Relaxed structures from a DFT study of the reaction O-Sn(NMe2)3* + N2H4 → O-Sn(NMe2)2(NHNH2)* + HNMe2 (co-reactant's ligand exchange; following O-H* + Sn(NMe2)4 → O-Sn(NMe2)3* + HNMe2; the grafted Sn is bonded to one O of the surface) on α-cristobalite SiO2(101) with 4.9 single silanols per nm²

They can include metastable forms, forms that only their symmetry keeps from distorting, and reference structures, such as a clean host or a free molecule. Many lattices were held, and may come from another functional. Learned potentials proposed many of the starting structures, and made any amorphous part.

A slab (6 C, 37 H, 5 N, 64 O, 32 Si and 1 Sn atoms), relaxed in r2SCAN+rVV10 with the first 40 atoms held:
145
Lattice="12.8567 0 0 -2.0524 12.6918 0 0 0 27.5" pbc="T T F"
H 7.08 2.814 6
H 3.353 5.987 6
H -0.375 9.16 6
H 8.755 12.333 6
H 1.73 0.184 6.474
H 10.859 3.357 6.474
H 7.132 6.53 6.474
H 3.405 9.703 6.474
O 5.86 1.102 7.332
O 2.133 4.275 7.332
O 11.262 7.448 7.332
O 7.535 10.621 7.332
Si 6.589 2.542 7.355
Si 2.862 5.715 7.355
Si -0.866 8.888 7.355
Si 8.264 12.061 7.355
Si 2.254 0.295 7.843
O 9.267 0.518 7.773
Si 11.383 3.467 7.843
O 5.539 3.691 7.773
Si 7.656 6.64 7.843
O 1.812 6.864 7.773
Si 3.929 9.813 7.843
O 10.941 10.037 7.773
O 0 2.816 7.898
O 9.129 5.989 7.898
O 5.402 9.162 7.898
O 1.675 12.335 7.898
Si 5.232 0.017 8.345
O 2.383 1.84 8.29
Si 1.505 3.19 8.345
O 11.512 5.013 8.29
Si 10.634 6.363 8.345
O 7.785 8.186 8.29
Si 6.907 9.536 8.345
O 4.058 11.358 8.29
O 7.806 2.577 8.414
O 4.078 5.75 8.414
O 0.351 8.923 8.414
O 9.481 12.096 8.414
Si 9.1 1.72 8.845
Si 5.38 4.891 8.845
O 10.41 2.667 8.867
O 6.681 5.85 8.865
Si 1.652 8.064 8.857
O 2.954 9.02 8.866
Si 10.776 11.241 8.85
O -0.773 12.19 8.869
O 5.235 0.633 9.849
O 1.546 3.81 9.83
O 10.694 7.013 9.82
O 6.946 10.176 9.823
O 8.843 1.147 10.328
O 5.211 4.278 10.328
O 1.473 7.478 10.356
O 10.535 10.695 10.354
O 9.313 5.271 11.195
O 5.493 8.512 11.225
Si 4.639 0.374 11.333
O 0.178 2.1 11.287
Si 0.933 3.535 11.289
Si 10.051 6.71 11.261
Si 6.291 9.92 11.273
O 1.778 11.66 11.291
O -0.121 4.715 11.623
O 8.997 7.877 11.62
O 5.293 11.127 11.63
Si 9.409 1.307 11.831
O 3.646 1.584 11.754
Si 5.748 4.519 11.835
O 10.881 0.642 11.894
Si 1.968 7.668 11.889
Si 11.057 10.822 11.876
O -0.322 10.202 12.006
O 7.219 3.894 12.065
O 3.448 7.063 12.114
O 9.594 2.862 12.247
O 5.87 6.092 12.156
Si 12.367 1.072 12.344
Si 8.766 4.245 12.33
Si 5.001 7.44 12.34
O 2.041 9.226 12.299
O 5.811 0.353 12.449
O 2.112 3.603 12.387
O 11.212 6.732 12.39
O 7.47 9.886 12.384
Si 1.203 10.61 12.39
O -1.703 12.367 12.392
O 8.412 0.551 12.84
Si 3.446 2.79 12.826
O 4.725 3.779 12.835
Si -0.334 5.854 12.754
O 0.939 6.848 12.844
Si 8.771 9.01 12.754
O 10.053 9.998 12.848
Si 5.103 12.211 12.828
O 12.405 1.829 13.783
O 8.969 4.951 13.793
O 5.223 8.035 13.833
O 1.292 11.273 13.834
H 9.879 4.937 14.125
H 6.128 8.262 14.089
H -0.404 4.196 14.233
O -0.676 5.122 14.175
H 8.665 7.35 14.24
O 8.453 8.291 14.183
O 3.149 2.295 14.329
O 5.042 11.544 14.277
H -0.801 12.322 14.323
H 12.411 1.285 14.604
H 1.974 1.034 14.682
H 4.27 11.059 14.721
H 2.19 8.94 14.793
H 3.742 1.742 14.957
N 1.632 0.157 15.109
H 6.241 0.587 15.41
H -1.131 10.177 15.431
H 3.713 8.436 15.515
C 2.817 9.04 15.681
Sn 1.482 11.658 15.774
H 5.844 2.251 15.881
N 3.193 10.444 15.889
N 0.511 0.495 15.968
N 4.295 0.87 16.199
C 5.723 1.193 16.152
H -0.313 8.846 16.263
C -0.791 9.828 16.412
H 0.78 1.344 16.461
H 2.274 8.621 16.544
H -1.551 12.449 16.678
H 4.97 10.033 16.924
H 11.17 9.666 17.028
N 0.082 10.811 17.05
H 6.214 1.045 17.124
C 4.02 10.558 17.088
H 3.669 2.611 17.217
C 3.663 1.521 17.347
H 4.258 11.602 17.3
H 2.625 1.195 17.461
H 3.549 10.115 17.979
H 4.184 1.292 18.289
H 1.099 9.374 18.284
C 0.563 10.336 18.336
H 1.234 11.071 18.793
H -0.285 10.195 19.022

A slab (6 C, 37 H, 5 N, 64 O, 32 Si and 1 Sn atoms), relaxed in r2SCAN+rVV10 with the first 40 atoms held:
145
Lattice="12.8567 0 0 -2.0524 12.6918 0 0 0 27.5" pbc="T T F"
H 7.08 2.814 6
H 3.353 5.987 6
H -0.375 9.16 6
H 8.755 12.333 6
H 1.73 0.184 6.474
H 10.859 3.357 6.474
H 7.132 6.53 6.474
H 3.405 9.703 6.474
O 5.86 1.102 7.332
O 2.133 4.275 7.332
O 11.262 7.448 7.332
O 7.535 10.621 7.332
Si 6.589 2.542 7.355
Si 2.862 5.715 7.355
Si -0.866 8.888 7.355
Si 8.264 12.061 7.355
Si 2.254 0.294 7.843
O 9.266 0.518 7.774
Si 11.383 3.467 7.843
O 5.539 3.691 7.774
Si 7.656 6.64 7.843
O 1.812 6.864 7.774
Si 3.929 9.813 7.843
O 10.942 10.037 7.774
O 0 2.816 7.898
O 9.129 5.989 7.898
O 5.402 9.162 7.898
O 1.675 12.335 7.898
Si 5.232 0.017 8.345
O 2.383 1.84 8.29
Si 1.505 3.19 8.345
O 11.512 5.013 8.29
Si 10.634 6.363 8.345
O 7.785 8.186 8.29
Si 6.907 9.536 8.345
O 4.058 11.358 8.29
O 7.806 2.577 8.414
O 4.078 5.75 8.414
O 0.351 8.923 8.414
O 9.48 12.096 8.414
Si 10.775 11.24 8.846
Si 9.108 1.72 8.856
O 10.409 2.679 8.864
Si 5.371 4.887 8.852
O 6.68 5.841 8.868
Si 1.657 8.068 8.852
O 2.956 9.025 8.867
O -0.773 12.188 8.869
O 5.259 0.658 9.831
O 1.566 3.849 9.805
O 6.919 10.191 9.814
O 10.642 6.957 9.86
O 5.119 4.283 10.328
O 10.525 10.668 10.335
O 8.955 1.147 10.359
O 1.5 7.503 10.361
O 0.153 2.122 11.195
Si 0.916 3.55 11.238
O 1.802 11.636 11.195
Si 4.627 0.368 11.289
Si 10.035 6.72 11.341
O 5.584 8.45 11.25
Si 6.296 9.905 11.269
O 9.241 5.318 11.373
O -0.127 4.741 11.567
O 5.235 11.061 11.642
O 3.593 1.545 11.689
O 9.06 7.94 11.745
Si 5.679 4.438 11.839
Si 11.093 10.847 11.836
Si 9.438 1.343 11.896
O 7.143 3.777 11.938
Si 2.005 7.701 11.888
O -0.303 10.174 11.937
O 10.927 0.75 12.134
O 3.479 7.103 12.143
O 5.828 5.999 12.22
O -1.606 12.404 12.248
Si 12.482 1.102 12.348
O 9.533 2.896 12.323
O 2.07 9.255 12.328
O 7.494 9.973 12.344
Si 1.205 10.626 12.315
O 5.793 0.355 12.412
O 2.078 3.598 12.351
Si 8.62 4.234 12.42
O 11.24 6.699 12.449
Si 5.05 7.402 12.373
Si -0.265 5.841 12.737
O 8.402 0.52 12.82
Si 3.363 2.713 12.793
O 0.964 6.885 12.828
Si 8.785 9.135 12.813
Si 5.082 12.208 12.782
O 4.668 3.672 12.851
O 10.097 10.092 12.863
O 1.267 11.391 13.72
O -0.105 1.811 13.801
O 8.52 4.806 13.914
O 5.302 8.026 13.855
H 0.834 1.856 14.06
H -0.383 4.116 14.135
H 6.226 8.14 14.129
O 2.904 2.132 14.229
O -0.38 5.084 14.178
O 8.403 8.585 14.285
O 4.964 11.579 14.267
H 9.193 5.348 14.397
H 11.041 7.518 14.387
H 4.38 10.817 14.461
H 3.409 1.465 14.784
H 9.172 8.267 14.832
H -1.248 11.549 14.815
H 1.956 8.457 14.89
N 10.656 7.522 15.33
H 3.551 7.923 15.427
H 6.043 0.597 15.493
N 10.238 6.173 15.601
Sn 1.618 11.277 15.635
H 11.046 5.559 15.69
C 2.697 8.556 15.687
N 3.154 9.946 15.796
H 10.657 10.462 15.829
C -1.378 11.191 15.839
H 11.403 7.827 15.953
N 4.018 0.563 16.101
H 5.395 2.144 16.072
C 5.39 1.059 16.235
N -0.156 10.559 16.322
H 9.711 6.182 16.467
H -1.699 12.041 16.464
H 2.251 8.181 16.622
H 4.994 9.486 16.669
C 4.116 10.107 16.884
H 4.455 11.144 16.945
H 2.135 0.719 17.048
H 3.13 2.179 17.095
H 5.805 0.868 17.236
C 3.159 1.085 17.165
C -0.241 10.176 17.718
H -1.059 9.452 17.859
H 3.72 9.798 17.865
H 0.686 9.693 18.045
H 3.515 0.819 18.172
H -0.447 11.021 18.397

A slab (4 C, 30 H, 4 N, 64 O, 32 Si and 1 Sn atoms), relaxed in r2SCAN+rVV10 with the first 40 atoms held:
135
Lattice="12.8567 0 0 -2.0524 12.6918 0 0 0 27.5" pbc="T T F"
H 7.08 2.814 6
H 3.353 5.987 6
H -0.375 9.16 6
H 8.755 12.333 6
H 1.73 0.184 6.474
H 10.859 3.357 6.474
H 7.132 6.53 6.474
H 3.405 9.703 6.474
O 5.86 1.102 7.332
O 2.133 4.275 7.332
O 11.262 7.448 7.332
O 7.535 10.621 7.332
Si 6.589 2.542 7.355
Si 2.862 5.715 7.355
Si -0.866 8.888 7.355
Si 8.264 12.061 7.355
Si 2.254 0.295 7.843
O 9.267 0.518 7.773
Si 11.383 3.467 7.843
O 5.539 3.691 7.773
Si 7.656 6.64 7.843
O 1.812 6.864 7.773
Si 3.929 9.813 7.843
O 10.941 10.037 7.773
O 0 2.816 7.898
O 9.129 5.989 7.898
O 5.402 9.162 7.898
O 1.675 12.335 7.898
Si 5.232 0.017 8.345
O 2.383 1.84 8.29
Si 1.505 3.19 8.345
O 11.512 5.013 8.29
Si 10.634 6.363 8.345
O 7.785 8.186 8.29
Si 6.907 9.536 8.345
O 4.058 11.358 8.29
O 7.806 2.577 8.414
O 4.078 5.75 8.414
O 0.351 8.923 8.414
O 9.481 12.096 8.414
Si 10.775 11.237 8.847
Si 9.109 1.721 8.852
O 10.408 2.679 8.865
Si 5.377 4.892 8.856
O 6.681 5.847 8.865
Si 1.651 8.066 8.855
O 2.956 9.019 8.866
O -0.774 12.188 8.868
O 5.235 0.632 9.843
O 1.53 3.844 9.816
O 10.669 7.004 9.823
O 6.938 10.173 9.825
O 10.518 10.651 10.328
O 8.946 1.15 10.357
O 5.186 4.326 10.36
O 1.459 7.501 10.358
O 0.123 2.129 11.216
O 9.205 5.32 11.207
O 5.473 8.495 11.219
Si 4.591 0.391 11.308
Si 0.873 3.567 11.256
Si 9.989 6.737 11.254
Si 6.265 9.909 11.259
O 1.751 11.669 11.292
O -0.176 4.751 11.598
O 8.956 7.931 11.589
O 5.248 11.114 11.6
O 3.596 1.611 11.668
Si 11.047 10.823 11.845
Si 9.426 1.363 11.891
Si 5.656 4.527 11.899
Si 1.917 7.704 11.9
O -0.349 10.166 11.984
O 7.136 3.925 12.137
O 3.395 7.1 12.147
O 10.9 0.768 12.16
O -1.665 12.382 12.245
O 9.519 2.928 12.281
O 5.771 6.094 12.287
O 2.016 9.255 12.328
O 5.785 0.405 12.412
Si 12.465 1.099 12.367
O 2.032 3.613 12.375
Si 8.682 4.304 12.364
O 11.138 6.746 12.395
Si 4.943 7.476 12.371
O 7.419 9.916 12.394
Si 1.153 10.63 12.397
Si -0.395 5.879 12.74
Si 8.739 9.049 12.741
Si 5.068 12.243 12.745
O 8.372 0.571 12.826
Si 3.337 2.747 12.804
O 0.873 6.88 12.829
O 10.01 10.045 12.823
O 4.624 3.74 12.861
O -0.105 1.781 13.821
O 8.909 5.024 13.816
O 5.17 8.198 13.822
O 1.228 11.333 13.824
H 0.829 1.789 14.097
H 6.084 8.189 14.146
O 2.938 2.115 14.231
H 9.816 4.976 14.154
O -0.737 5.164 14.166
H 8.696 7.396 14.248
O 8.414 8.316 14.162
H 4.857 10.573 14.201
O 4.882 11.539 14.204
H -0.356 4.29 14.32
H 3.593 1.55 14.759
H 5.445 0.428 14.872
H 2.34 8.017 14.861
H 10.611 11.968 14.966
H 11.044 10.286 15.317
N 4.806 0.741 15.602
H 3.368 9.237 15.629
H -0.068 7.806 15.676
C 2.551 8.532 15.809
Sn 1.035 11.106 15.803
C 10.904 11.273 15.766
H 5.276 1.471 16.131
H 0.919 1.109 16.337
N 1.393 9.21 16.365
H 2.917 7.778 16.519
H 10.061 11.201 16.467
N -0.758 11.698 16.478
N 2.486 12.346 16.517
C 0.269 8.316 16.593
H 3.351 11.844 16.713
H -0.573 8.865 17.022
C 1.165 0.327 17.071
H 0.561 7.537 17.31
H 2.091 0.611 17.578
H 0.36 0.313 17.819

A slab (4 C, 30 H, 4 N, 64 O, 32 Si and 1 Sn atoms), relaxed in r2SCAN+rVV10 with the first 40 atoms held:
135
Lattice="12.8567 0 0 -2.0524 12.6918 0 0 0 27.5" pbc="T T F"
H 7.08 2.814 6
H 3.353 5.987 6
H -0.375 9.16 6
H 8.755 12.333 6
H 1.73 0.184 6.474
H 10.859 3.357 6.474
H 7.132 6.53 6.474
H 3.405 9.703 6.474
O 5.86 1.102 7.332
O 2.133 4.275 7.332
O 11.262 7.448 7.332
O 7.535 10.621 7.332
Si 6.589 2.542 7.355
Si 2.862 5.715 7.355
Si -0.866 8.888 7.355
Si 8.264 12.061 7.355
Si 2.254 0.295 7.843
O 9.267 0.518 7.773
Si 11.383 3.467 7.843
O 5.539 3.691 7.773
Si 7.656 6.64 7.843
O 1.812 6.864 7.773
Si 3.929 9.813 7.843
O 10.941 10.037 7.773
O 0 2.816 7.898
O 9.129 5.989 7.898
O 5.402 9.162 7.898
O 1.675 12.335 7.898
Si 5.232 0.017 8.345
O 2.383 1.84 8.29
Si 1.505 3.19 8.345
O 11.512 5.013 8.29
Si 10.634 6.363 8.345
O 7.785 8.186 8.29
Si 6.907 9.536 8.345
O 4.058 11.358 8.29
O 7.806 2.577 8.414
O 4.078 5.75 8.414
O 0.351 8.923 8.414
O 9.481 12.096 8.414
Si 9.103 1.721 8.841
O 10.407 2.673 8.867
Si 5.378 4.891 8.853
O 6.68 5.849 8.866
Si 1.649 8.067 8.865
O 2.959 9.014 8.865
Si 10.776 11.241 8.854
O -0.769 12.184 8.868
O 5.293 0.648 9.823
O 1.58 3.798 9.838
O 10.672 6.99 9.83
O 6.907 10.159 9.838
O 8.864 1.137 10.326
O 5.199 4.303 10.348
O 1.442 7.545 10.384
O 10.514 10.705 10.356
Si 4.601 0.335 11.241
O 0.093 2.09 11.163
O 9.193 5.313 11.215
O 1.833 11.576 11.163
Si 0.912 3.485 11.273
Si 10.014 6.711 11.27
O 5.523 8.442 11.274
Si 6.284 9.871 11.295
O 3.546 1.509 11.56
O -0.094 4.711 11.595
O 9.011 7.922 11.631
O 5.246 11.051 11.693
Si 9.409 1.339 11.832
Si 5.652 4.468 11.892
Si 1.895 7.713 11.937
Si 11.042 10.875 11.877
O 10.862 0.679 11.993
O -0.342 10.239 11.983
O 7.143 3.888 12.147
O 3.38 7.111 12.137
O 9.542 2.899 12.229
Si 12.382 1.124 12.349
O 5.721 6.024 12.322
O 5.766 0.381 12.377
O 2.036 3.43 12.44
Si 8.695 4.267 12.354
O 11.165 6.663 12.404
Si 4.931 7.43 12.406
O 1.973 9.257 12.419
O 7.461 9.907 12.401
Si 1.173 10.671 12.353
O -1.693 12.416 12.358
Si 5.062 12.258 12.744
O 8.358 0.589 12.813
Si 3.374 2.573 12.779
O 4.638 3.612 12.814
Si -0.357 5.807 12.754
Si 8.779 9.048 12.77
O 0.874 6.853 12.859
O 10.042 10.054 12.859
O 12.523 1.907 13.744
O 1.296 11.509 13.702
O 8.935 4.932 13.829
O 5.122 8.112 13.873
H -0.466 4.069 14.136
H 9.858 4.921 14.126
O -0.683 5.018 14.144
O 3.354 1.808 14.185
H 6.033 8.21 14.182
O 8.448 8.329 14.196
H 8.744 7.417 14.297
O 4.9 11.74 14.292
H 4.398 10.925 14.417
H 0.328 1.448 14.453
H 4.951 1.885 14.754
H 6.259 0.807 14.942
H 0.467 9.611 15.153
Sn 0.905 12.69 15.244
H 10.846 11.667 15.256
N 5.595 1.414 15.444
N 1.038 0.808 15.579
H 11.929 0.235 16.032
H 6.098 2.107 15.998
C -1.981 12.476 15.992
H 1.804 2.663 16.214
C 0.343 9.811 16.22
N 4.7 0.633 16.256
C 1.085 1.913 16.548
H -0.732 9.726 16.463
H 0.096 2.387 16.601
N 0.911 11.095 16.573
H 3.155 12.5 16.566
H 0.859 9.007 16.767
H -1.757 12.045 16.974
H 1.354 1.581 17.561
C 0.754 11.373 17.987
H 1.147 12.362 18.241
H -0.295 11.326 18.336
H 1.31 10.634 18.585

A slab (4 C, 30 H, 4 N, 64 O, 32 Si and 1 Sn atoms), relaxed in r2SCAN+rVV10 with the first 40 atoms held:
135
Lattice="12.8567 0 0 -2.0524 12.6918 0 0 0 27.5" pbc="T T F"
H 7.08 2.814 6
H 3.353 5.987 6
H -0.375 9.16 6
H 8.755 12.333 6
H 1.73 0.184 6.474
H 10.859 3.357 6.474
H 7.132 6.53 6.474
H 3.405 9.703 6.474
O 5.86 1.102 7.332
O 2.133 4.275 7.332
O 11.262 7.448 7.332
O 7.535 10.621 7.332
Si 6.589 2.542 7.355
Si 2.862 5.715 7.355
Si -0.866 8.888 7.355
Si 8.264 12.061 7.355
Si 2.254 0.295 7.843
O 9.267 0.518 7.773
Si 11.383 3.467 7.843
O 5.539 3.691 7.773
Si 7.656 6.64 7.843
O 1.812 6.864 7.773
Si 3.929 9.813 7.843
O 10.941 10.037 7.773
O 0 2.816 7.898
O 9.129 5.989 7.898
O 5.402 9.162 7.898
O 1.675 12.335 7.898
Si 5.232 0.017 8.345
O 2.383 1.84 8.29
Si 1.505 3.19 8.345
O 11.512 5.013 8.29
Si 10.634 6.363 8.345
O 7.785 8.186 8.29
Si 6.907 9.536 8.345
O 4.058 11.358 8.29
O 7.806 2.577 8.414
O 4.078 5.75 8.414
O 0.351 8.923 8.414
O 9.481 12.096 8.414
Si 9.111 1.722 8.846
Si 10.774 11.239 8.842
O 10.408 2.681 8.864
Si 5.376 4.889 8.857
O 6.68 5.844 8.866
Si 1.648 8.066 8.851
O 2.956 9.015 8.869
O -0.772 12.185 8.868
O 5.267 0.633 9.846
O 1.554 3.852 9.811
O 10.658 7.003 9.829
O 6.944 10.133 9.844
O 8.966 1.133 10.342
O 5.175 4.298 10.349
O 10.501 10.66 10.32
O 1.418 7.505 10.35
O 0.181 2.11 11.195
O 1.858 11.577 11.223
Si 4.644 0.326 11.306
Si 0.93 3.545 11.259
O 9.234 5.332 11.253
Si 10.025 6.743 11.288
O 5.567 8.454 11.335
Si 6.337 9.875 11.315
O -0.121 4.715 11.631
O 5.326 11.093 11.646
O 3.607 1.494 11.712
O 9.018 7.942 11.673
O -0.293 10.133 11.838
Si -1.748 10.828 11.805
Si 9.494 1.36 11.855
Si 5.689 4.462 11.88
Si 1.949 7.646 11.869
O 3.422 7.015 12.005
O 10.962 0.74 12.108
O 7.174 3.849 12.051
O 9.594 2.924 12.233
O -1.569 12.382 12.21
Si 12.523 1.077 12.34
O 5.788 6.017 12.298
Si 1.192 10.57 12.31
O 5.812 0.327 12.439
O 2.107 3.566 12.359
Si 8.7 4.266 12.356
O 11.211 6.727 12.391
Si 4.948 7.396 12.404
O 2.049 9.187 12.368
O 7.512 9.927 12.428
O 8.445 0.581 12.807
Si 3.385 2.673 12.809
O 4.69 3.634 12.85
Si -0.344 5.848 12.764
Si 8.848 9.088 12.811
O 10.12 10.083 12.842
Si 5.143 12.253 12.754
O 0.938 6.839 12.854
O 1.15 11.312 13.724
O -0.081 1.758 13.802
O 8.814 4.904 13.847
O 5.079 8.032 13.88
H 0.848 1.776 14.092
O -0.659 5.145 14.2
H 9.706 5.063 14.183
O 2.949 2.094 14.252
H -0.402 4.219 14.287
O 8.738 8.468 14.303
O 4.991 11.612 14.253
H 8.069 7.79 14.443
H 4.292 7.981 14.492
H 5.807 11.246 14.612
H -0.838 9.669 14.667
H 3.412 1.378 14.777
H 2.089 8.307 14.754
H 3.941 10.045 15.071
N 2.871 8.394 15.402
H 6.002 0.501 15.629
Sn 1.656 11.104 15.613
C -0.819 9.412 15.728
N 3.212 9.759 15.719
H -0.466 8.37 15.828
N 3.953 0.384 16.128
H 10.999 9.44 16.08
H 5.302 1.975 16.323
H 2.619 7.918 16.262
C 5.31 0.879 16.381
N -0.014 10.366 16.48
H 2.021 0.447 16.983
H 2.948 1.957 17.079
C 3.016 0.865 17.15
H 5.682 0.598 17.377
C 0.069 10.029 17.89
H 0.501 9.03 18.079
H 3.338 0.613 18.171
H -0.936 10.035 18.333
H 0.672 10.764 18.434

A slab (4 C, 30 H, 4 N, 64 O, 32 Si and 1 Sn atoms), relaxed in r2SCAN+rVV10 with the first 40 atoms held:
135
Lattice="12.8567 0 0 -2.0524 12.6918 0 0 0 27.5" pbc="T T F"
H 7.08 2.814 6
H 3.353 5.987 6
H -0.375 9.16 6
H 8.755 12.333 6
H 1.73 0.184 6.474
H 10.859 3.357 6.474
H 7.132 6.53 6.474
H 3.405 9.703 6.474
O 5.86 1.102 7.332
O 2.133 4.275 7.332
O 11.262 7.448 7.332
O 7.535 10.621 7.332
Si 6.589 2.542 7.355
Si 2.862 5.715 7.355
Si -0.866 8.888 7.355
Si 8.264 12.061 7.355
Si 2.254 0.294 7.843
O 9.266 0.518 7.774
Si 11.383 3.467 7.843
O 5.539 3.691 7.774
Si 7.656 6.64 7.843
O 1.812 6.864 7.774
Si 3.929 9.813 7.843
O 10.942 10.037 7.774
O 0 2.816 7.898
O 9.129 5.989 7.898
O 5.402 9.162 7.898
O 1.675 12.335 7.898
Si 5.232 0.017 8.345
O 2.383 1.84 8.29
Si 1.505 3.19 8.345
O 11.512 5.013 8.29
Si 10.634 6.363 8.345
O 7.785 8.186 8.29
Si 6.907 9.536 8.345
O 4.058 11.358 8.29
O 7.806 2.577 8.414
O 4.078 5.75 8.414
O 0.351 8.923 8.414
O 9.48 12.096 8.414
Si 9.104 1.72 8.849
Si 10.773 11.239 8.847
O 10.409 2.672 8.867
Si 5.379 4.893 8.853
O 6.682 5.849 8.865
Si 1.65 8.066 8.859
O 2.957 9.017 8.867
O -0.772 12.183 8.871
O 5.262 0.641 9.834
O 1.56 3.801 9.837
O 10.687 6.998 9.826
O 6.942 10.171 9.828
O 8.885 1.147 10.343
O 10.488 10.668 10.331
O 5.2 4.326 10.355
O 1.452 7.52 10.371
O 0.13 2.087 11.222
O 9.271 5.268 11.2
O 5.525 8.455 11.221
O 1.804 11.619 11.218
Si 4.618 0.359 11.289
Si 0.921 3.501 11.286
Si 10.036 6.695 11.264
Si 6.298 9.878 11.271
O -0.11 4.705 11.619
O 8.992 7.873 11.62
O 5.266 11.059 11.648
O 3.603 1.552 11.662
Si 11.04 10.812 11.84
Si 9.422 1.318 11.859
Si 5.687 4.507 11.889
Si 1.926 7.698 11.912
O -0.345 10.161 11.912
O 10.89 0.677 12.011
O 7.174 3.913 12.109
O 3.412 7.105 12.119
O 9.548 2.873 12.285
O 5.782 6.067 12.309
Si 1.15 10.628 12.328
O -1.676 12.35 12.317
O 5.799 0.362 12.402
Si 12.423 1.068 12.359
O 2.066 3.509 12.426
Si 8.725 4.26 12.353
O 11.189 6.697 12.4
Si 4.96 7.454 12.372
O 1.999 9.247 12.374
O 7.466 9.882 12.392
O 8.389 0.536 12.829
Si 3.402 2.676 12.824
O 4.669 3.695 12.835
Si -0.344 5.829 12.757
O 0.907 6.851 12.849
Si 8.773 9.004 12.756
O 10.052 9.996 12.842
Si 5.08 12.215 12.764
O 1.183 11.413 13.72
O -0.247 1.769 13.8
O 8.948 4.979 13.807
O 5.154 8.183 13.823
H 9.858 4.94 14.137
O -0.677 5.094 14.176
H 6.06 8.192 14.163
O 8.451 8.285 14.184
O 4.899 11.552 14.245
O 3.191 2.02 14.277
H -0.362 4.181 14.256
H 8.697 7.353 14.254
H 4.759 10.596 14.259
H -0.195 9.004 14.441
H 0.313 1.216 14.453
H 3.982 1.642 14.789
H 5.666 0.236 15.242
H 10.392 11.374 15.159
C -0.458 8.909 15.498
Sn 0.514 11.776 15.518
H 11.299 8.938 15.578
N 0.876 0.287 15.668
H 11.649 0.105 15.844
N 4.977 0.765 15.778
H -0.125 7.914 15.826
C 10.485 12.157 15.917
N 0.199 9.933 16.295
H 5.472 1.366 16.43
H 1.901 1.936 16.481
N 2.094 12.564 16.553
C 1.022 1.328 16.695
H 0.139 1.978 16.662
H 10.485 11.688 16.911
H 2.658 11.797 16.917
H 1.103 0.922 17.714
C -0.14 9.837 17.703
H -1.226 9.873 17.894
H 0.227 8.885 18.111
H 0.332 10.642 18.277

A slab (4 C, 30 H, 4 N, 64 O, 32 Si and 1 Sn atoms), relaxed in r2SCAN+rVV10 with the first 40 atoms held:
135
Lattice="12.8567 0 0 -2.0524 12.6918 0 0 0 27.5" pbc="T T F"
H 7.08 2.814 6
H 3.353 5.987 6
H -0.375 9.16 6
H 8.755 12.333 6
H 1.73 0.184 6.474
H 10.859 3.357 6.474
H 7.132 6.53 6.474
H 3.405 9.703 6.474
O 5.86 1.102 7.332
O 2.133 4.275 7.332
O 11.262 7.448 7.332
O 7.535 10.621 7.332
Si 6.589 2.542 7.355
Si 2.862 5.715 7.355
Si -0.866 8.888 7.355
Si 8.264 12.061 7.355
Si 2.254 0.295 7.843
O 9.267 0.518 7.773
Si 11.383 3.467 7.843
O 5.539 3.691 7.773
Si 7.656 6.64 7.843
O 1.812 6.864 7.773
Si 3.929 9.813 7.843
O 10.941 10.037 7.773
O 0 2.816 7.898
O 9.129 5.989 7.898
O 5.402 9.162 7.898
O 1.675 12.335 7.898
Si 5.232 0.017 8.345
O 2.383 1.84 8.29
Si 1.505 3.19 8.345
O 11.512 5.013 8.29
Si 10.634 6.363 8.345
O 7.785 8.186 8.29
Si 6.907 9.536 8.345
O 4.058 11.358 8.29
O 7.806 2.577 8.414
O 4.078 5.75 8.414
O 0.351 8.923 8.414
O 9.481 12.096 8.414
Si 1.646 8.06 8.847
Si 10.78 11.244 8.845
Si 9.102 1.718 8.851
O 10.409 2.669 8.868
Si 5.38 4.895 8.852
O 6.683 5.85 8.865
O 2.952 9.014 8.87
O -0.77 12.192 8.868
O 5.252 0.669 9.828
O 1.554 3.789 9.841
O 10.671 6.997 9.829
O 6.954 10.151 9.837
O 8.877 1.128 10.337
O 1.404 7.438 10.318
O 5.202 4.341 10.356
O 10.558 10.702 10.35
O 9.331 5.245 11.244
O 5.525 8.455 11.25
O 1.84 11.601 11.158
Si 4.639 0.349 11.289
O 0.143 2.08 11.271
Si 0.935 3.495 11.298
Si 10.058 6.69 11.287
Si 6.33 9.861 11.293
O -0.105 4.685 11.641
O 3.597 1.503 11.735
O 9.007 7.853 11.673
O 5.312 11.048 11.676
Si 1.964 7.596 11.826
Si 9.417 1.275 11.855
Si 5.72 4.512 11.882
O 3.438 6.959 11.947
Si -1.751 10.831 11.861
O 10.893 0.622 11.974
O -0.274 10.195 11.979
O 7.199 3.891 12.059
O 2.094 9.158 12.211
O 9.563 2.829 12.278
O 5.82 6.062 12.341
Si 1.282 10.554 12.264
O 5.82 0.341 12.393
Si 12.395 1.059 12.372
O 2.093 3.508 12.42
Si 8.744 4.22 12.362
O 11.243 6.718 12.39
Si 4.938 7.415 12.35
O 7.496 9.834 12.413
O -1.644 12.369 12.39
O 8.411 0.49 12.846
Si 3.439 2.695 12.838
O 4.702 3.699 12.822
Si -0.317 5.828 12.764
O 0.962 6.821 12.84
Si 8.835 9.01 12.797
O 10.098 10.02 12.827
Si 5.079 12.185 12.807
O 1.522 11.245 13.682
O 12.5 1.808 13.809
O 8.898 4.89 13.839
O 5.024 8.069 13.837
H 4.962 9.029 13.932
H 9.803 5.01 14.157
O -0.641 5.122 14.199
O 4.879 11.444 14.234
H -0.393 4.188 14.26
O 8.752 8.387 14.291
H -0.594 12.543 14.272
O 3.348 2.161 14.354
H 8.207 7.6 14.399
H 12.632 1.285 14.638
H 2.684 1.483 14.629
H -0.715 8.675 14.567
H 4.107 11.663 14.809
N 1.766 0.063 15.224
H -1.552 10.116 15.16
C -0.985 9.235 15.475
Sn 1.108 11.261 15.593
H 1.327 7.857 15.854
N 0.584 0.353 15.983
H 4.63 1.191 16.027
H 11.195 8.605 16.065
N 0.17 9.61 16.294
N 2.944 11.817 16.292
H -1.882 12.207 16.388
C 5.133 0.519 16.726
H 6.199 0.777 16.728
H 0.84 0.973 16.744
C 0.932 8.435 16.703
H 3.617 9.88 16.793
C 3.64 10.897 17.191
H 4.692 11.2 17.248
H 0.272 7.768 17.272
H 1.761 8.715 17.356
H 4.747 0.691 17.742
H 3.236 10.891 18.215
